Calculated properties

DFT-r2SCAN run on Au3InAl(100) (P21/m), 10.8 Å thick layer finished: average nearest-neighbor distance ⟨dNN⟩ = 2.656 Å, vertical distance between the film's topmost and bottommost nuclei = 10.59 Å, minimum distance between any two atoms = 2.563 Å
DFT-PBEsol run on FeCo5Al4(110) (P4/mmm), 8.0 Å thick layer finished: average nearest-neighbor distance ⟨dNN⟩ = 2.395 Å, vertical distance between the film's topmost and bottommost nuclei = 6.248 Å, minimum distance between any two atoms = 2.325 Å